transition-state theory with Eckart tunneling on ωB97M-V//ωB97X-D3(BJ) gives the vapor-phase conversion of TaH$_3$(CH$_3$O)$_2$ and SiH$_4$ into TaH$_4$(CH$_3$O) and SiH$_3$OCH$_3$ by exchange of ligands (remark: not checked against measurements; in ωB97M-V at 300 °C it's limited by the products' separation, so only an upper bound) a high-pressure-limit log₁₀(reaction efficiency per collision) at 100 °C of -16.0, a high-pressure-limit log₁₀(reaction efficiency per collision) at 200 °C of -12.3, a high-pressure-limit log₁₀(reaction efficiency per collision) at 300 °C of -10.0 and a high-pressure-limit log₁₀(reaction efficiency per collision) at 400 °C of -8.9. ωB97M-V//ωB97X-D3(BJ) gives the gas-phase dissociative electron attachment e⁻ + NbCl5(thf) → NbCl4(thf) + Cl⁻ (thf: tetrahydrofuran) (remark: not checked against measurements) a thermodynamic threshold (T = 0 K) of -0.87 eV. ωB97M-V/SMD//B3LYP-D4 with no outer waters gives aqueous [Sc(C6H5O7)(H2O)4] (distorted pentagonal bipyramidal, singlet, ligand bound by 1 alcohol O and 2 carboxyl O, protonated at carboxyl O; ligand, in any protonation state: citrate) a HOMO energy level (E$_{HOMO}$) of -9.557 eV, an orbital energy of the possibly diffuse LUMO of 0.488 eV, a ΔG$_{solv}$ (implicit solvent) of -354.1 kJ/mol and a molecular dipole moment of 27.58 D. PBE0-D3(BJ)//ωB97X-D3(BJ) predicts that the gas-phase silylation Ir(Me-amd)(CO)2 + Si2H6 → Ir(SiH3)(CO)2 + SiH3N(C(CH3)(NCH3))(CH3) (Me-amd: N,N'-dimethylacetamidinate) (remark: not checked against measurements) has an enthalpy of reaction at 298 K of 72.1 kJ/mol.